When Pd9Fe2Hf (#164) is calculated with WC (remark: not the ground state; doubtful: it includes the strain energy of another functional's geometry), the ΔE_mix vs. Pm-3m FePd3 and Pm-3m HfPd3 is 15.49 meV per atom.